Simulation summary

B20 manganese monosilicide (P213) | LDA | density of states within about 0.2 eV of the Fermi level 0.866 states/eV per atom | spin polarisation near the Fermi level -21.00 % | largest spin moment on one atom 0.801 μB; vs experiment: ordered moment 0.4 μB (B20, for Mn, approximate, helical ordered state)
MnBi2P2I2 (R-3m), -1.5% biaxial strain parallel to (0001), zero out-of-plane strain | rev-vdW-DF2 (remark: doubtful) | density of states within about 0.2 eV of the Fermi level 0.193 states/eV per atom | spin polarisation near the Fermi level -10.63 %